Formula  Case  Functional  Remark  Static permittivity perpendicular to c (at fixed strain)  Static permittivity along c (at fixed strain)
wz-GaN:Be,Sn with 25% Be and 25% Sn as percentages of all cation sites  σ = 0, single SQS configuration, Ga<sub>24</sub>Be<sub>12</sub>Sn<sub>12</sub>N<sub>48</sub>  HSE06  not checked against measurements  11.09  12.32
wurtzite ZnO with Sr on 33.3% of the cation sites  stress-free, one quasi-random Zn32Sr16O48 cell  LDA  not checked against measurements; linear only in small fields  10.56  12.81
w-GaN:Sc with Sc at 8.33% of cation sites  (0001) thin film under 0% biaxial strain, one quasirandom Ga<sub>44</sub>Sc<sub>4</sub>N<sub>48</sub> supercell  PBEsol  not checked against measurements  10.41  11.75
wurtzite GaN with Y on 33.3% of the cation sites  (0001) film at +1% biaxial strain, one quasi-random Ga32Y16N48 cell  LDA  not checked against measurements  12.07  16.19
wurtzite GaN with 8.33% of the anions replaced by As  unstrained Ga<sub>48</sub>N<sub>44</sub>As<sub>4</sub> supercell  r2SCAN+rVV10  not checked against measurements  10.44  12.04
wurtzite GaN with Mg on 4.17% of the cation sites and Sn on 4.17% of the cation sites  stress-free, one quasi-random Ga44Mg2Sn2N48 cell  r2SCAN  not checked against measurements  9.73  10.83
wurtzite GaN with B on 16.7% of the cation sites  stress-free, one quasi-random Ga40B8N48 cell  PBEsol  not checked against measurements  10.34  12.87
wz-ZnO:Na,Al with 4.17% Na and 4.17% Al as percentages of all cation sites  σ = 0, single SQS configuration, Zn<sub>44</sub>Na<sub>2</sub>Al<sub>2</sub>O<sub>48</sub>  HSE06  not checked against measurements  8.00  8.95